{"formula": "SnGa₄O₈", "sg": "C2/m", "xc": "Boltzmann equation in the hybrid HSE06", "share of the lattice thermal conductivity that is tunnelling between modes at 300 K by the Boltzmann equation in HSE06 [%]": 2.73, "ratio of the best direction's lattice thermal conductivity to the worst's at 300 K by the Boltzmann equation in HSE06": 2.35, "lattice thermal conductivity in its worst direction at 300 K by the Boltzmann equation in HSE06 [W/(m K)]": 8.25, "mean width of the phonons, as a share of their frequency, at 300 K by the Boltzmann equation in HSE06 [%]": 1.42, "mean lattice thermal conductivity in HSE06 at 300 K [W/(m K)]": 13.1}
{"formula": "VCs₃F₈", "sg": "Cm", "xc": "r2SCAN+U", "formation energy [eV per atom]": -2.93}